First-principles data

crystal  symmetry  theory  result
orthorhombic Ag₂InSnSr  Imm2  DFT-r2SCAN  plasma frequency ωp 4.65 eV; vF,rms 7.24 ×10⁵ m/s; ρ0 × λ 18.2 ×10⁻¹⁶ Ω m²; minimum plasma frequency 3.85 eV; ωp,max 5.45 eV; resistivity × MFP along the best axis 15.3 ×10⁻¹⁶ Ω m²
monoclinic Al₂In₂Sr₃  C2/m  DFT-r2SCAN  maximum ρλ over the transport axes 107 ×10⁻¹⁶ Ω m²
orthorhombic PbO (plumbous oxide)  Cmce  r²SCAN+rVV10  Pb 6s electron count per atom (filled states) 1.7; centroid of the occupied Pb 6s PDOS (E_VBM = 0) -6.02 eV; Pb 6p electron count per atom (filled states) 1.2; centroid of the occupied Pb 6p PDOS (E_VBM = 0) -2.67 eV; O 2p electron count per atom (filled states) 4.9; centroid of the occupied O 2p PDOS (E_VBM = 0) -2.30 eV
tetragonal S₃Y₄Zn  I4/mmm  DFT-r2SCAN  average Bader charge of Y 1.70 e; average Bader charge of Zn -1.87 e; average Bader charge of S -1.64 e
tetragonal Ba₄Br₁₀Sr  I4/m  r²SCAN+rVV10  ab-plane effective electron mass 1.0 m0; electron effective mass me* along the c direction 0.77 m0
cubic AsGa₄P₃  P4̄3m  DFT-r2SCAN  elastic stiffness C11 136 GPa; elastic stiffness C12 57.6 GPa; elastic stiffness C44 69.7 GPa
tetragonal Au₆CuSn  P4/mmm  DFT-r2SCAN  Sn 5p electron count per atom (filled states) 2.9; barycentre of the filled part of the Sn 5p band referenced to the Fermi energy -4.24 eV
rhombohedral B₂Se₄Sr  R3̄  r²SCAN+rVV10  elastic stiffness C11 74.2 GPa; elastic stiffness C12 34.9 GPa; elastic stiffness C13 12.0 GPa; elastic stiffness C33 27.8 GPa; elastic stiffness C44 3.5 GPa; elastic stiffness C14 -1.9 GPa
tetragonal Ga₃GeLaPd  I4mm  DFT-r2SCAN  density of states at the Fermi level 0.35 per eV per atom
tetragonal BrCdCl₂Cs  P4/mmm  r²SCAN+rVV10  ab-plane hole mass 1.4 m0; hole effective mass along [001] 0.39 m0
monoclinic O₈Ta₃V  Cm  DFT-HSE06  calculated band gap 0.0 eV
rhombohedral Al₂MgY₄Zn  R3̄m  DFT-r2SCAN  calculated band gap 0.0 eV
hexagonal LaMg₇  P6̄m2  DFT-r2SCAN  bare conduction-electron plasma energy Ep 3.68 eV; minimum unscreened ħω_p over polarizations 3.28 eV; lowest-energy plasmon 10.78 eV; LSPR quality factor −ε′/ε″ (λ = 633 nm) 1.2; solar absorptance of an opaque sample 24 %; visible light transmittance of a 10 nm film 25 %
tetragonal ScTe₂Y₂  P4/mbm  r²SCAN+rVV10  average Bader charge of Y 1.35 e; average Bader charge of Sc 0.77 e; average Bader charge of Te -1.73 e
trigonal Ba₃O₉UY₂  P3̄m1  r²SCAN shifted to the HSE06 gap  photon energy at which the direct absorption coefficient reaches 1 μm⁻¹ 4.58 eV; calculated energy difference ΔE (absorption onset minus band gap) 0.94 eV; photon energy at which the direct absorption coefficient reaches 10 μm⁻¹ 4.87 eV; α_dir(589 nm) 0.00 per μm; ideal solar cell efficiency for a 0.5 μm thick absorber with direct absorption only 0.1 %
cubic GaHfIrPd  F4̄3m  DFT-r2SCAN  Hf 5d electron count per atom (filled states) 2.9; barycentre of the filled part of the Hf 5d band referenced to the Fermi energy -3.60 eV; Ir 5d electron count per atom (filled states) 8.0; barycentre of the filled part of the Ir 5d band referenced to the Fermi energy -3.23 eV; Pd 4d electron count per atom (filled states) 9.2; barycentre of the filled part of the Pd 4d band referenced to the Fermi energy -4.01 eV
orthorhombic CaCuMg₂  Cmcm  DFT-r2SCAN  bare conduction-electron plasma energy Ep 4.96 eV; minimum unscreened ħω_p over polarizations 4.07 eV; lowest-energy plasmon 10.57 eV; LSPR quality factor −ε′/ε″ (λ = 633 nm) 0.70; solar absorptance of an opaque sample 24 %; visible light transmittance of a 10 nm film 28 %
monoclinic BaCoCr₂O₈  C2/m  r²SCAN+U  distance to the convex hull 13 meV atom⁻¹; mass density 3.86 g cm⁻³
Au8Zn2Sn  C2/m  DFT-r2SCAN  density of states at the Fermi level 0.23 per eV per atom
trigonal Al₂Ge₂O₈Sr  P3̄  DFT-r2SCAN  average electron effective mass 0.45 m0
monoclinic BiK₃Te₆Tm₂  C2/m  r²SCAN+rVV10  formation energy per atom -1.3 eV/atom
cubic Mo₂NbTa  Fm3̄m  DFT-r2SCAN  density of states at the Fermi level 0.54 per eV per atom
monoclinic AcCs₃Sb₂Te₆  C2/m  r²SCAN+rVV10  mean Bader atomic volume of cesium 41.1 Å^3; mean Bader atomic volume of actinium 27.9 Å^3; mean Bader atomic volume of antimony 26.0 Å^3; mean Bader atomic volume of tellurium 48.5 Å^3
hexagonal GeIrMn  P6̄2m  DFT-r2SCAN  shear modulus G 62.3 GPa; tensile modulus 166 GPa; Poisson's coefficient ν 0.33; mass density 12 g cm⁻³; K 156 GPa; universal anisotropy factor AU 0.38